{"formula": "the aqueous cleavage of the Si-O bond of Si(OSiH3)F2-OSiH3 (a cluster model of SiO2) by HF with H3O⁺", "case": "3 further explicit waters, etchant at 1 mol/L, its parts already together, associative path", "xc": "r2SCAN-D4/SMD//B3LYP-D4", "remark": "this method missed its lab check", "relative Gibbs energy of the post-reaction complex (25 °C, separated reactants as zero) [kJ mol⁻¹]": 35.8}